Crystal  Method  Remark  Result
hexagonal C(0001) with a TiN(100) overlayer  r2SCAN+rVV10  -  work of separation 0.576 J m-2; smallest cross-interface atomic separation 3.28 angstrom; contact potential V$_c$ -1.49 eV
Fm-3m Au(100) on Fm-3m CaS(100)  r2SCAN+rVV10  this method failed a lab check: work of separation  work of separation 0.945 J m-2
SnO(001) with a ZrH$_2$(112) overlayer  r2SCAN+rVV10  this method failed a lab check: work of separation  work of separation 0.837 J m-2
AlGa$_3$N$_4$(010) [wurtzite (11-20)] with a Ta(110) overlayer  r2SCAN+rVV10  this method failed a lab check: work of separation  work of separation 3.05 J m-2
F-43m BAs(110) on I4/mmm Ca4Bi2O(001), fit 2  r2SCAN+rVV10  -  work of separation 0.532 J m-2; smallest cross-interface atomic separation 2.71 angstrom; interface dipole potential step ΔV 1.25 eV
I41/amd Sn(100) on R-3m Ti8C5(01-12)  r2SCAN+rVV10  -  work of separation 2.46 J m-2; smallest cross-interface atomic separation 2.35 angstrom; contact potential V$_c$ 0.332 eV
F-43m ScNiSb(100) on P-3m1 BaMg2P2(10-11)  r2SCAN+rVV10  -  work of separation 1.32 J m-2; smallest cross-interface atomic separation 2.16 angstrom; interface dipole potential step ΔV 1.16 eV
Pm-3m LiTl(100) on Pm-3m PrHg(100)  r2SCAN+rVV10  -  work of separation 2.07 J m-2; smallest cross-interface atomic separation 3.19 angstrom; contact potential V$_c$ 0.647 eV
Fe$_2$B(101) with a LaPd$_3$(100) overlayer  r2SCAN+rVV10  -  work of separation 3.70 J m-2; smallest cross-interface atomic separation 2.23 angstrom; contact potential V$_c$ 0.694 eV
LaNi$_2$(110) with a CuSe$_2$(010) overlayer  r2SCAN+rVV10  -  work of separation 3.10 J m-2; smallest cross-interface atomic separation 2.43 angstrom; contact potential V$_c$ 2.57 eV
AgInTe$_2$(001) with an AuSn$_4$(010) overlayer  r2SCAN+rVV10  this method failed a lab check: work of separation  work of separation 0.657 J m-2
Mg$_2$Sn(110) with a BaTe(100) overlayer  r2SCAN+rVV10  -  work of separation 0.446 J m-2; smallest cross-interface atomic separation 2.97 angstrom; interface dipole potential step ΔV -1.12 eV
Cu(001) in contact with YTaO$_4$($\bar{1}$11) (M′-fergusonite structure)  r2SCAN+rVV10  this method failed a lab check: a work of adhesion's change between two substrates  work of separation 0.920 J m-2; work of adhesion W$_{ad}$ (at most 2γ_metal) 0.925 J m-2; Young contact angle θ$_Y$ 123 deg
Mg(0001) with a ScSi(010) overlayer  r2SCAN+rVV10  -  work of separation 1.35 J m-2; smallest cross-interface atomic separation 2.77 angstrom; contact potential V$_c$ -1.20 eV
P21/c Pt5Se4(001) on I4/mcm Hf2Ge(211)  r2SCAN+rVV10  -  work of separation 2.49 J m-2; smallest cross-interface atomic separation 2.39 angstrom; contact potential V$_c$ 1.22 eV
Ra(100) with a Ti$_2$O$_3$(01$\bar{1}$2) overlayer  r2SCAN+rVV10  -  work of separation 0.915 J m-2; smallest cross-interface atomic separation 2.63 angstrom; contact potential V$_c$ 0.430 eV
Fe$_3$Si(111) with a Ni$_3$Sn$_4$(20$\bar{1}$) overlayer  r2SCAN+rVV10  -  work of separation 3.25 J m-2; smallest cross-interface atomic separation 2.28 angstrom; contact potential V$_c$ 0.577 eV
Pm-3m YPt3(111) on Im-3m Na(111)  r2SCAN+rVV10  -  work of separation 1.74 J m-2; smallest cross-interface atomic separation 2.86 angstrom; contact potential V$_c$ 1.71 eV
SrHfO$_3$(010) with a Sr$_2$Nb$_5$O$_9$(001) overlayer  r2SCAN+rVV10  this method failed a lab check: work of separation  work of separation 2.86 J m-2
Th(111) with an AcH$_2$(111) overlayer  r2SCAN+rVV10  -  work of separation 1.35 J m-2; smallest cross-interface atomic separation 2.48 angstrom; contact potential V$_c$ -1.22 eV
Pm-3m LuPd(110) on P63/mmc Ru(10-11), fit 2  r2SCAN+rVV10  -  work of separation 4.09 J m-2; smallest cross-interface atomic separation 2.61 angstrom; contact potential V$_c$ -1.52 eV
Zn$_3$P$_2$(001) with a tetragonal BaTiO$_3$(100) overlayer  r2SCAN+rVV10  -  work of separation 0.953 J m-2; smallest cross-interface atomic separation 1.94 angstrom; interface dipole potential step ΔV -2.32 eV
Be(0001) with a NbSe$_2$(0001) overlayer  r2SCAN+rVV10  -  work of separation 0.430 J m-2; smallest cross-interface atomic separation 2.39 angstrom; contact potential V$_c$ 0.330 eV
Cu$_3$TaS$_4$(110) with a Ta$_2$Se$_3$(10$\bar{1}$) overlayer  r2SCAN+rVV10  this method failed a lab check: work of separation  work of separation 0.448 J m-2
Bi$_2$Te$_3$(0001) with a ScAl$_3$N$_4$(010) [wurtzite (11-20)] overlayer  r2SCAN+rVV10  -  work of separation 0.433 J m-2; smallest cross-interface atomic separation 2.90 angstrom; interface dipole potential step ΔV -0.0415 eV
RbSmSe$_2$(0001) with an Au(111) overlayer  r2SCAN+rVV10  this method failed a lab check: work of separation  work of separation 0.414 J m-2
AlSb(110) with a Bi$_2$Ru$_2$O$_7$(110) overlayer  r2SCAN+rVV10  this method failed a lab check: work of separation  work of separation 1.38 J m-2
RuAl(110) in contact with Sn-terminated Zr$_2$SnC(0001) (211 MAX structure)  r2SCAN+rVV10  -  work of separation 3.23 J m-2; work of adhesion W$_{ad}$ (at most 2γ_metal) 3.23 J m-2; Young contact angle θ$_Y$ 78.8 deg; equilibrium interface separation d$_{eq}$ 2.33 angstrom
GaAs(110) with a HoS(100) overlayer  r2SCAN+rVV10  this method failed a lab check: work of separation  work of separation 1.23 J m-2
BaMg$_2$Sb$_2$(0001) with a Sb$_2$Se$_3$(100) overlayer  r2SCAN+rVV10  -  work of separation 0.399 J m-2; smallest cross-interface atomic separation 2.65 angstrom; interface dipole potential step ΔV 0.237 eV
CuS$_2$(100) with a Co$_2$MnSi(110) overlayer  r2SCAN+rVV10  -  work of separation 1.87 J m-2; smallest cross-interface atomic separation 2.18 angstrom; contact potential V$_c$ -0.499 eV
C2/m MgMoO4(110) on I-42d AgGaSe2(110)  r2SCAN+rVV10  -  work of separation 0.446 J m-2; smallest cross-interface atomic separation 2.00 angstrom; interface dipole potential step ΔV -0.787 eV